DFT results

Formula & Space group & Method & D(EF) [per eV per atom] \\
\hline
FeNb2V & P4/mmm & r²SCAN & 0.88 \\
Ca3GaIn2 & P-3m1 & r²SCAN & 0.42 \\
MgZn12 & I4/mmm & r²SCAN & 0.25 \\
Tl3CdNp2O9 & P-3m1 & r²SCAN+U & 0.35 \\
Ce2N3Os & Immm & r²SCAN & 0.59 \\
Ba8In2P & C2/m & r²SCAN & 0.31 \\
LaPd2Zn & R-3m & r²SCAN & 0.46 \\
IrNbTi2 & P4_2/mmc & r²SCAN & 0.72 \\
Y4PtAsS2 & P2/m & r²SCAN & 0.49 \\
Pr2Ir2O7 & Fd-3m & r²SCAN & 0.36 \\
Ag2BaIn3 & Cmcm & r²SCAN & 0.26 \\
Mg3Al11 & Immm & r²SCAN & 0.39 \\